Simulation summary

With BEEF-vdW, we obtain for AgBa2PS in P63/mmc a magnetic moment of 0.00 μB/atom.

Experimentally, MoO3 (Pnma) has a formation enthalpy of -1.95 eV/atom. Calculations on MoO3 in P63/m with r2SCAN+rVV10 yield a formation energy of -2.04 eV/atom.

Calculations on Ca3H4Br2 in I4/mmm with r2SCAN+rVV10 yield a formation energy of -1.26 eV/atom.

With r2SCAN, we obtain for As2CaMn2 in I4/mmm a density of 4.87 g/cm³ and a cohesive energy of 3.69 eV/atom.

Calculations on AgLiO6V2 in R3 with r2SCAN+D4 yield a magnetic moment of 0.00 μB/atom.

Calculations on HgIn2S4 in Fd-3m with r2SCAN+rVV10 yield a hole mass in the heaviest direction of 1.12 mₑ, a holes' distance to the next band at their edge of 0.41 eV, an electrons' least distance to the next band, among the states near their edge of 0.73 eV, a holes' least distance to the next band, among the states near their edge of 0.00 eV and a mean mass of the heavier carrier of 1.12 mₑ.

Calculations on BaGe3Zn in I-4m2 (wavelength: 800, thickness: 10) with PBEsol yield a least plasma energy over polarisations of 3.63 eV, a reflectance at 800 nm of 62 %, a plasmonic quality −ε1/ε2 at 800 nm of 0.04, a lightness L* of 82, a redness a* of 1 and a yellowness b* of -1.

With r2SCAN, we obtain for IrLi2Pt in P-6m2 a formation energy of -0.44 eV/atom.

Calculations on KCuZrSe3 in Cmcm with r2SCAN+rVV10 yield a lowest optical vibration of 43 cm⁻¹ and a highest vibration at Γ, with the longitudinal shift of 251 cm⁻¹.

Calculations on C2S2Ta3 in P-3m1 with r2SCAN yield a density of 10.20 g/cm³, an energy above competing phases of 59 meV/atom, a cohesive energy of 7.33 eV/atom and a states at Fermi level of 0.50 per eV per atom.

With r2SCAN, we obtain for B2BaIr2 in I4/mmm a root-mean-square Fermi velocity of 5.60 10⁵ m/s.

With r2SCAN, we obtain for B2CIr2U in I4/mmm a density of 14.45 g/cm³, an energy above competing phases of -44 meV/atom, a cohesive energy of 7.18 eV/atom and a states at Fermi level of 0.47 per eV per atom.